sodium nitrate (P2/c, No. 13) by r²SCAN => ρ 2.24 g/cm³, cohesive energy per atom 3.87 eV/atom; vs measured: NaNO3 (R-3c): cohesive energy = 1795.4 kJ/mol, or 3.7216 eV per atom (enthalpy of atomisation at 298 K); NaNO3 (soda niter, R-3c): density = 2.261 g/cm³ (from X-ray cell)
TiFe (Pm-3m) by r²SCAN => ρ 6.79 g/cm³, ΔE vs. competing phases -49 meV per atom, cohesive energy per atom 4.90 eV/atom, D(E$_F$) 0.19 per eV per atom; vs measured: density = 6.5 g/cm³ (CsCl type)
K2Zn3SnAs4 (Cm) by r2SCAN+rVV10 => ρ 4.68 g/cm³, ΔE vs. competing phases 3 meV per atom, cohesive energy per atom 2.71 eV/atom, D(E$_F$) 0.01 per eV per atom
CsNa2BN2 (I4/mmm) by r²SCAN => ρ 3.63 g/cm³, ΔE vs. competing phases -38 meV per atom, cohesive energy per atom 3.74 eV/atom
thorium nitride bromide (P4/nmm, No. 129) by r2SCAN+rVV10 => ρ 8.52 g/cm³, ΔE vs. competing phases -339 meV per atom, cohesive energy per atom 6.48 eV/atom
Ga(NH3)H3 (R3m) by r2SCAN+rVV10 => ρ 1.95 g/cm³, ΔE vs. competing phases 9 meV per atom, cohesive energy per atom 2.91 eV/atom
LaMgHg (P-62m) by r²SCAN => ρ 7.42 g/cm³, cohesive energy per atom 2.52 eV/atom, D(E$_F$) 0.777 per eV per atom
LaPdSn3 (I4mm) by r2SCAN+rVV10 => ρ 7.88 g/cm³, ΔE vs. competing phases 54 meV per atom, cohesive energy per atom 4.49 eV/atom, D(E$_F$) 0.24 per eV per atom